DFT results

According to r²SCAN-L, AlPd4Ag2 [P1, no. 1] (remark: doubtful: it includes the strain energy of another functional's geometry) has an E_mix (ref. Ag6Al and Pd6Al, both R-3) of -51.26 meV per atom. At the AM05 level, substitutional Ga on the Si site (GaSi) in Co2Pt2SiGe [P4mm, no. 99] (substituted fraction x = 1/4) (remark: doubtful: it includes the strain energy of another functional's geometry) shows a ΔE_sub of 1.47 eV. At the DFT (PBEsol) level, IrB3 [P63/mmc, no. 194] shows a mean density of states in a window of roughly ±0.4 eV centred on EF of 0.410 states/eV per atom. According to HSE06 hybrid DFT, a sheet of Bi2Sb2S3Se3 (remark: doubtful) has an ionisation energy of 5.95 eV. At the HSE06 hybrid DFT level, a neutral C vacancy (site 2 of 2) in Y8C4Bi [C2/m] (26-atom cell, from the pure elements) (remark: doubtful: it includes the strain energy of another functional's geometry) shows a formation energy E_f of 1.46 eV. At the AM05 level, VTa4HfC4 [P2/m, no. 10] shows a mean density of states in a window of roughly ±0.4 eV centred on EF of 0.328 states/eV per atom. At the AM05 level, Au4K3Cs [Im-3m, no. 229] shows a speed of sound (shear waves, polycrystal) of 1.134 km/s and a Debye temperature from elastic constants of 118.6 K. According to r2SCAN meta-GGA, substitutional Sn on the Ga site (SnGa) (site 3 of 3) in Ga3In5Sb8 [P1, no. 1] (substituted fraction x = 1/6) has a lattice parameter along the a axis of 4.571 Å, a b-axis length of 7.875 Å, a c of 15.79 Å, an average nearest-neighbor distance at the 4-coordinate dopant site of 2.886 Å and a relative change in mean atomic volume of 2.032 %.